Formula	System	Method	Remark	Result
pristine CoSi2(111) terminated by a complete Si–Co–Si triple layer	Mo atom (bonded to 6 F) of intact adsorbed MoF6, coverage 0.91 per nm²	r2SCAN+rVV10	partly dissociated, with a bond stretched by over 18%; at best metastable, as a reacted form is lower	Mo-F bond length (min) 1.85 Å; length of the longest molybdenum–fluorine bond 2.24 Å; vertical distance above the highest heavy atom of the adsorbate-free surface 2.7 Å
bare rutile-phase SnO2 (110) substrate	Mo atom (in F5Mo; bonded to 5 F, and to O of the surface) of reacted MoF6 (split into F5Mo (on O and Sn) and F (on Sn)), coverage 0.78 per nm²	r2SCAN+rVV10	other products may be lower	Mo-F bond length (min) 1.80 Å; length of the longest molybdenum–fluorine bond 2.05 Å; Mo(adsorbate)-O(surface) bond distance 1.82 Å; vertical distance above the highest heavy atom of the adsorbate-free surface 1.7 Å